GaAs with 1.2×10¹⁴ cm⁻³ Ge at +0.44% strain
functional: effective-mass theory with HSE06 parameters and dopant level
dopant ionization energy: 27.5 meV
rms radial extent: 3.51 nm